| compound | space group | system | functional | remark | result |
|---|---|---|---|---|---|
| K2LiAgTiS4 | P1 | - | r2SCAN+rVV10 | doubtful: it includes the strain energy of another functional's geometry | E_form -1.3 eV per atom |
| Na2 Pd1 S2 | Cmc2₁ | Ca atom occupying a Na lattice site (7-fold site), on 1 of 12 sublattice sites | r²SCAN | - | a 3.578 angstrom; b 10.24 angstrom; c lattice constant 10.93 angstrom; mean dopant–neighbour distance over the 7 closest atoms 2.884 angstrom; ΔV_atom/V_atom 0.462 % |
| Ni2 Te1 Y2 | P6̄m2 | neutral vacant Ni site (site 1 of 2), 35-atom supercell, referenced to the pure elements | PET-OMat-S (machine-learned potential) | - | E_f 1.1 eV |
| Y2ScN3 | Immm | - | HSE | - | cell volume per atom 13 Å³ per atom |
| Ni1 O4 Ta1 | I4₁md | - | r²SCAN | - | directional harmonic mean hole mass ⟨1/mh*⟩⁻¹ 2.676 m0; largest single-site spin moment (m_max) 0.990 μB |
| Ir2 Sc4 Si1 | R3̄m | - | MACE-MPA-0 (machine-learned potential) | - | G_VRH 30.49 GPa; modulus of elasticity (Hill average) 83.45 GPa; C11 143.8 GPa; C12 101.9 GPa; C13 86.52 GPa; C33 124.1 GPa |
| Sc2Rh4Ag2B | I4/mmm | - | HISS | - | K0 169 GPa |
| P1 Pt1 Ru1(110) surface | F4̄3m | 15.7 Å thin film | r²SCAN | - | vacuum work function 4.9 eV |
| C4 Nb2 Ti3(001) surface | C2/m | 6.5 Å thin film | GGA-PBEsol | - | surface formation energy 2.7 J/m² |
| Ga3 O14 Sb1 Si2 Sr3 | P321 | Cd atom occupying a Ga lattice site, Cd doping level: 11.1% | N12 | - | total spin magnetic moment of the cell 1 μB; largest single-site spin moment (m_max) 0.201 μB |
| Ca1 Cr2 O6 | C2/m | - | r²SCAN | doubtful | effective mass of electrons 2.65 m0 |
| AgPdPb8 | C222 | - | OFR2 | - | density of states N(E) averaged over approximately EF ± 0.4 eV 0.480 states/eV per atom |
| Ge1 Pd2 Si1 | P2₁ | - | GGA-PBEsol | - | cell volume per atom 15 Å³ per atom |
| C3 Nb5 W1 | P3m1 | vanadium atom occupying a W lattice site, on 1 of 4 sublattice sites | PET-OMat-S (machine-learned potential) | - | ΔE_sub -0.5 eV |
| Ag1 F12 Ta2 | P1̄ | sheet, layer number N = 1 | HSE06+D3(BJ) | - | calculated electronic band gap 0.0 eV |
| Ag3 Pt1 Sr12 | R3̄ | - | SG4 | - | density of states N(E) averaged over approximately EF ± 0.4 eV 0.837 states/eV per atom |